Task: estimate the ωB97X-D3(BJ) result for gaseous PdBr2⁺ (doublet, rearranged, cation of: palladium dibromide).
Answer: Hirshfeld charge q(Pd) 0.64 e, Hirshfeld partial charge on each bromine atom 0.18 e, Pd Hirshfeld spin population 0.81 and Hirshfeld atomic spin population of each Br 0.10

Q: What does ωB97X-D3(BJ) give for gaseous Pd(hfac) (name: (hexafluoroacetylacetonato)palladium)?
A: The Hirshfeld charge q(Pd) is 0.53 e, the Hirshfeld charge on the hexafluoroacetylacetonato ligand is -0.53 e, the Pd Hirshfeld spin population is 0.84 and the Hirshfeld spin population on the hexafluoroacetylacetonato ligand is 0.16.

Q: What does ωB97X-D3(BJ) give for gaseous Pd(allyl)H (name: (allyl)hydridopalladium)?
A: The Hirshfeld charge q(Pd) is 0.43 e, the Hirshfeld fragment charge q(allyl) is -0.21 e and the Hirshfeld charge on the terminal H atom bonded to the central Pd is -0.22 e.

Q: What does ωB97X-D3(BJ) give for gaseous PdBr2 (name: palladium dibromide)?
A: The Hirshfeld charge q(Pd) is 0.52 e and the Hirshfeld partial charge on each bromine atom is -0.26 e.

Task: estimate the ωB97X-D3(BJ) result for gaseous PdF3⁺ (singlet, cation of: palladium trifluoride) (remark: a ground state's spin is unsure).
Answer: Hirshfeld charge q(Pd) 1.33 e and Hirshfeld partial charge on each fluorine atom -0.11 e

Q: What does ωB97X-D3(BJ) give for gaseous PdCp(allyl) (name: (allyl)(cyclopentadienyl)palladium)?
A: The Hirshfeld charge q(Pd) is 0.60 e, the Hirshfeld (stockholder) charge of coordinated cyclopentadienyl is -0.39 e and the Hirshfeld fragment charge q(allyl) is -0.22 e.